Simulation summary

substitutional Al at the Ni site of the Σ5 (310)[001] symmetric tilt grain boundary in CsCl-type NiAl, one antisite atom per 0.78 nm²
functional: RPBE
remark: not checked against measurements
impurity segregation energy at the most favourable site with respect to a substitutional lattice site in bulk NiAl (negative = exothermic): -0.88 eV

atomic F adlayer on Si-terminated hexagonal MoSi2(10-11), 1.07 nm² cell
functional: rev-vdW-DF2
remark: the surface itself rearranges; lies above a mixture of thinner and denser layers in rev-vdW-DF2
work function at a coverage of 5.6 per nm²: 6.11 eV
average net Bader charge on each adsorbate at 5.6 nm^-2: -0.85 e

amorphous In-Ga-Zn oxide (In:Ga:Zn = 1:1:4), metal with a share of the trapped electrons at an O vacancy holding one H (charge -1; with two electrons trapped on metals)
functional: HSE06 ΔSCF on r²SCAN geometries
remark: not checked against measurements; a learned potential made the glass; without the cell's charged background, about 0.2 eV higher per unit of positive charge; most sites may ionize in a larger cell; some sites include a lasting rearrangement of the glass; most sites are probably less stable than at charge +1
mean Zn 2p core-level binding-energy shift over the 3 sites bonded to 2 O (relative to the Zn mean in the defect-free film): 0.10 eV
mean Zn 2p core-level binding-energy shift over the 6 sites bonded to 3 O (relative to the Zn mean in the defect-free film): -0.09 eV

amorphous Si3N4 with 4.3 NH2 and 4.3 NH per nm², reaction MeSO3H → O3SMe* + H* (by O-H scission, opening one of the surface's Si-N bonds; MeSO3H = methanesulfonic acid), 1.16 nm² cell
functional: HSE06-D3(BJ)//r²SCAN+rVV10
remark: not checked against measurements; its edge-sharing tetrahedra may be unusually reactive; one patch of a glass that a learned potential made; the slab has a lower form
reaction energy before product desorption, relative to the separated reactants: -1.33 eV

the reaction AlH* → Al* + H* on Mo(110)
functional: r²SCAN+rVV10//rev-vdW-DF2
remark: this method puts whole depositions too far uphill
ΔE_rxn (species adsorbed separately): -0.43 eV

the gas-phase dissociative ionization e⁻ + CuFCl → CuF + Cl⁺ + 2 e⁻
functional: B2GP-PLYP-D3(BJ)//ωB97X-D3(BJ)
remark: not checked against measurements; the double hybrid and the other functionals disagree
Eth (thermochemical, 0 K): 15.25 eV

elementary step CHNH* → CH* + NH* on Si-terminated PtSi(011) (b < a < c setting)
functional: r²SCAN+rVV10//rev-vdW-DF2
remark: the same calculation in rev-vdW-DF2 missed its lab check
intrinsic activation energy of the surface step, from the adsorbed reactant: 2.26 eV

interstitial H in amorphous Ga-Zn oxide (Ga:Zn = 2:1), 168-atom sample no. 1, Fermi level at the conduction band minimum, against ½H2
functional: r2SCAN
remark: a learned potential made the glass; not checked against measurements; includes a lasting rearrangement of the glass
defect formation energy at the lowest-energy site (q = -1, OH beside two trapped electrons): 0.32 eV